Simulation summary

MoSn3S4Te4 (space group Cm, No. 8) | DFT-r2SCAN | density of states within about 0.4 eV of the Fermi level 0.472 states/eV per atom
Hf3Se2 (space group I4/mmm, No. 139) | r2SCAN+D3(BJ) | energy of formation -1.09 eV per atom